DFT results

1. SrMn$_{3}$O$_{4}$ [#123]: r2SCAN+U density 4.48 g/cm³, energy above competing phases 233 meV/atom, states at Fermi level 0.16 per eV per atom
2. In$_{3}$Al$_{2}$N$_{5}$ [#33]: r²SCAN density 5.88 g/cm³, cohesive energy 4.53 eV/atom
3. Y$_{2}$Zn$_{2}$TaN$_{5}$ [#166]: r²SCAN net moment 0.00 μB per atom
4. VB2O4 [C2/c], start: r²SCAN: G₀W₀@r2SCAN band gap by G0W0 from r2SCAN 4.62 eV, least direct gap within one spin by G0W0 from r2SCAN 4.64 eV, splitting of the conduction edge between the spins by G0W0 from r2SCAN 0.00 eV, splitting of the valence edge between the spins by G0W0 from r2SCAN 0.00 eV
5. Mg$_{3}$SbN [#194]: r²SCAN energy of formation -0.71 eV per atom
6. SrMgMn$_{2}$O$_{3}$Te [#107]: r²SCAN volume 16.2 Å³ per atom
7. Mn2HfSe4 [C2/m]: r2SCAN+rVV10 volume 21.9 Å³ per atom
8. In$_{6}$IrO$_{12}$ [#148]: r²SCAN shear modulus 63 GPa, Young's modulus 169 GPa
9. Cr$_{2}$TiNb$_{16}$VO$_{14}$ [#123]: PBEsol calculated band gap 0.00 eV
10. Mn5FeAl3B6 [Amm2]: r²SCAN largest atomic moment 2.30 μB, magnetisation 0.00 T, size of the spin polarisation at Fermi level 0.00 %, lead of parallel spins over the best other order -111 meV per magnetic atom
11. Ta$_{6}$GeBi [#129]: r²SCAN volume 19.4 Å³ per atom
12. HoTi$_{2}$Al [#139]: r²SCAN (remark: 4f levels left out) calculated band gap 0.00 eV
13. Fe$_{3}$Pd [#223]: r²SCAN shear modulus 81 GPa, Young's modulus 210 GPa
14. BaGeIrO$_{6}$ [#149]: HSE06 calculated least direct gap 1.71 eV
15. VSe$_{2}$ [#205]: HSE06 calculated band gap 1.67 eV
16. WFe$_{7}$C [#119]: r2SCAN with spin-orbit coupling in second variation orbital moment of the most magnetic atom in r2SCAN 0.046 μB
17. Cu$_{3}$O$_{4}$(210) [#225]: r²SCAN surface energy 0.37 J/m²
18. Ni3Pd5Ag [I4mm], (910) surface: r²SCAN surface energy 1.45 J/m²
19. K$_{2}$Pb$_{2}$O$_{3}$ [#199]: r2SCAN+rVV10 energy of formation -1.45 eV per atom
20. GaTi$_{3}$O$_{6}$ [#122]: r2SCAN+U density 4.42 g/cm³, energy above competing phases 111 meV/atom
21. Ti$_{5}$O$_{8}$ [#1]: r2SCAN+U (remark: not an altermagnet) spin polarisation of a current along its best direction 0.00 %, largest altermagnetic splitting 0.00 eV, mean altermagnetic splitting 0.000 eV
22. Sr$_{2}$ZnO$_{2}$(SeO$_{4}$) [#14]: r²SCAN volume 15.8 Å³ per atom
23. Li$_{3}$YCo$_{2}$Zr$_{2}$N$_{6}$ [#8]: r²SCAN density 5.27 g/cm³, energy above competing phases 132 meV/atom, cohesive energy 5.19 eV/atom
24. As$_{2}$S$_{5}$ [#43]: derived from diffusion Monte Carlo on cohesion (with LDA's fixed nodes) and from the RPA on formation and cohesion (on r2SCAN's orbitals) shortfall of the RPA's cohesive energy 0.16 eV per atom
25. NdAlBi$_{2}$ [#143]: r2SCAN+rVV10 volume 30.1 Å³ per atom
26. LiCrTc$_{2}$O$_{6}$(01$\bar{1}$2) [#146]: r2SCAN+U surface energy 1.37 J/m²
27. CuFeO(AsO$_{4}$) [#62]: r2SCAN+U net moment 0.50 μB per atom
28. Cr$_{2}$O$_{2}$(BO$_{3}$) [#15]: r2SCAN+U density 4.52 g/cm³, energy above competing phases 24 meV/atom, states at Fermi level 0.35 per eV per atom
29. TiRu$_{2}$O$_{7}$ [#18]: r2SCAN+rVV10 energy of formation -1.77 eV per atom
30. La$_{4}$Fe$_{6}$O$_{15}$ [#8]: HSE06 calculated band gap 3.28 eV
31. Mg3GeO5 [P4/nmm]: r²SCAN density 3.76 g/cm³, energy above competing phases 102 meV/atom, cohesive energy 5.14 eV/atom
32. Mn$_{8}$InGa [#139]: r²SCAN net moment 0.02 μB per atom